{"compound": "rhombohedral RbLuSe₂", "space_group": "No. 166", "method": "r2SCAN+rVV10", "Rb 4p PDOS per atom integrated over occupied states": 6.0, "occupied Rb 4p band centre relative to the VBM [eV]": -10.73, "Lu 5d PDOS per atom integrated over occupied states": 1.8, "Lu 4f PDOS per atom integrated over occupied states": 14, "occupied Lu 4f band centre relative to the VBM [eV]": -4.17, "Se 4p PDOS per atom integrated over occupied states": 4.9}
{"compound": "tetragonal AgAu₂", "space_group": "No. 141", "method": "DFT-r2SCAN", "Drude plasma energy ħΩ_p [eV]": 7.81, "root-mean-square Fermi velocity [×10⁵ m/s]": 12.5, "ρ·λ [×10⁻¹⁶ Ω m²]": 10.5, "plasma frequency along the direction where it is lowest [eV]": 7.72, "maximum plasma frequency [eV]": 7.97, "resistivity × MFP along the best axis [×10⁻¹⁶ Ω m²]": 9.93}
{"compound": "orthorhombic Y₆Ni₂Al", "space_group": "No. 71", "method": "DFT-r2SCAN", "mean Y Bader volume [Å3]": 21.7, "mean Ni Bader volume [Å3]": 27.4, "mean Al Bader volume [Å3]": 41.2}
{"compound": "tetragonal Sr₂ZrNbO₆", "space_group": "No. 123", "method": "DFT-HSE06", "magnitude of the largest Nb magnetic moment within atomic spheres [μB]": 0.25}